In8As3PSb4 (P3m1) by PET-OMAD-S (machine-learned potential) → V/N 31.0 A^3/atom
tetragonal TiHf₂C₃ (No. 139) by DFT-PBEsol → V/N 11.5 A^3/atom
monoclinic Al₄Ni₃ (No. 12) by EAM (force field) → V/N 13.9 A^3/atom
monoclinic SnGeBi₄Te₈ (No. 8) by SevenNet-l3i5+D3(BJ) (machine-learned potential) → V/N 32.3 A^3/atom
rhombohedral SbGaSe₂Te (No. 160) by PBE+D3(BJ) → V/N 25.2 A^3/atom
TaNbP2 (Pc) by DFT (LDA) → V/N 15.3 A^3/atom
monoclinic Bi₂Sb₂Se₃Te₃ (No. 12) by PBE+D3(BJ) → V/N 29.7 A^3/atom
rhombohedral GaInS₃ (No. 161) by DFT-PBEsol → V/N 19.9 A^3/atom
monoclinic Sb₄SeSTe₄ (No. 6) by PET-MAD-S 1.6 (machine-learned potential) → V/N 32.3 A^3/atom
cubic SnGe (No. 216) by DFT-PBEsol → V/N 28.5 A^3/atom
monoclinic Cd₃S₂Se (No. 8) by PBE+D3(BJ) → V/N 26.7 A^3/atom
monoclinic Zr₂Se₃S (No. 8) by DFT (LDA) → V/N 23.1 A^3/atom